Computed values

Compound, Space group, Theory, Remark, ΔH_mix relative to Zr₄CN (Cmmm) and Ti₄CN (Cmmm) [meV atom⁻¹]
Ti₇ZrC₂N₂, No. 44, LAK, doubtful: it includes the strain energy of another functional's geometry, 24.61